DFT results

N8 Sc6 W1 (R-3m, rhombohedral) by r2SCAN -> magnetic moment 0.00 μB/atom
CsCl-type FeCo(110) slab by r2SCAN+rVV10 -> vacuum work function 5.02 eV
Nb5 O30 V7 (P2, monoclinic) by HSE06 -> calculated electronic band gap 2.94 eV
Hf3InB4 (P-6m2) by r2SCAN, with faces that a learned potential relaxed and DFT didn't -> 5 nm particle formation energy from slabs optimized with a machine learning potential rather than DFT -0.631 eV atom⁻¹